(11-20)-oriented AlHSiSr surface (space group P3m1, trigonal), film thickness 4.2 Å; r²SCAN+D3(BJ); surface energy γ 1.09 J/m2